Simulation summary

1. am-InGaZnO₄, O atom (bonded to 1 In and 3 Zn; 2.65 Å from the defect) at an O vacancy holding one H (charge +1; as H on metal; the missing O was bonded to 1 In and 3 Zn; nearest metals Zn at 1.9 Å, Zn at 2.0 Å, In at 2.0 Å, Zn at 2.8 Å and Zn at 3.3 Å): r²SCAN (remark: not checked against measurements; a learned potential made the glass; includes a lasting rearrangement of the glass; without the cell's charged background, about 0.2 eV higher per unit of positive charge; with the core hole its sign may differ) ΔE_B(O 1s, initial state) with respect to the pristine-film O average 0.03 eV, initial-state oxygen 1s core-electron binding energy minus that of the same atom without the defect 0.01 eV